Simulation summary

HfAsSe (Immm, orthorhombic) / r2SCAN+D4 / total magnetic moment per atom 0.00 μ_B/atom